Compound  Symmetry  Method  Elastic shear modulus [GPa]  Tensile modulus [GPa]
PdGa5  I4/mcm, no. 140  r2SCAN  43  111
MgBe2Al2C3  P-3m1, no. 164  r2SCAN  137  320
Li2PaSe3  Immm  r2SCAN+rVV10  27  66
β-Nb2N  P-31m  r2SCAN  134  346